Computed values

| formula | case | theory | remark | result |
|---|---|---|---|---|
| V_As centre in the near-interface region of Al2O3 on cation-terminated In0.5Ga0.5As(001) | 4.9 Å into In0.5Ga0.5As from interface 1 (cation-terminated top (001) face of In0.5Ga0.5As, in contact with Al2O3) | HSE | one site in one model; one charge is only metastable; the defect moves or rebonds away from this site; includes a wider rearrangement of the stack; this method missed its lab check | transition level above valence band of In0.5Ga0.5As (-2/-3) 1.11 eV |
| arsenic vacancy with added hydrogen near the interface of pseudomorphic In0.5Ga0.5As on InP(001) | 0.8 Å deep in In0.5Ga0.5As, measured from interface 1 | r²SCAN | one site in one model; one charge is only metastable; its depth differs with its charge; the same calculation in HSE06 missed its lab check | transition level above valence band of In0.5Ga0.5As (+2/+1) 0.23 eV; transition level above valence band of In0.5Ga0.5As (+2/0) -0.07 eV |